DFT results

crystal	space group	functional	result
orthorhombic BeRhGd	Pnma	GGA-PBE	volumetric mass density 8.64 g/cc; energy relative to competing phases 40 meV/atom; E_coh per atom 4.93 eV per atom; density of states at the Fermi level 0.56 per eV per atom
orthorhombic Cs₂TeSe₄	Cmcm	G0W0 with spin-orbit coupling	calculated band-gap energy 2.0 eV
Sc5Al9Si4	C2/m	GGA-PBE	E_form -0.5 eV per atom
monoclinic MnLiF₄	P2₁/c	HSE06+D3	calculated Eg^dir 4.50 eV; volumetric mass density 3.53 g/cc
GaCrCo₂ Heusler alloy	-	GGA-PBE	calculated band-gap energy 0.0 eV
orthorhombic CuY₂RbSe₄	Cmcm	r²SCAN	E_form -1.8 eV per atom
Cs2PbCrCl6	P4/mnc	r2SCAN+U+rVV10	magnetic moment per atom 0.0 μ_B/atom
orthorhombic PtCs₂As₂	Cmcm	r²SCAN	volume 33 A^3/atom
monoclinic YBaLiSe₃	P2₁/m	HSE06	calculated Eg^dir 2.24 eV
Li2SrSn	Fm-3m	r²SCAN	E_form -0.6 eV per atom
orthorhombic Co₂CsF₇	Pmma	r2SCAN+U	magnetic moment per atom 0.0 μ_B/atom
orthorhombic Ni₂CoSc₂Si₅	Ibam	r²SCAN	bulk modulus B0 156 GPa
cubic GaNiFeLi	F-43m	the learned potential PET-OMATPES, at its own relaxed structure and not DFT's	MLIP-relaxed volume 11.83 A^3/atom; formation energy from a machine learning potential at its own optimized geometries -0.199 eV per atom; machine-learned force field energy above the hull of competing phases at MLFF-optimised geometries 74 meV/atom
trigonal Lu₂RbAsS₂	P-3m1	r²SCAN	volume 25 A^3/atom
KBaNbO4	C2/m	r²SCAN	E_form -2.9 eV per atom
CuIrS4	P21/c	r²SCAN	E_form -0.3 eV per atom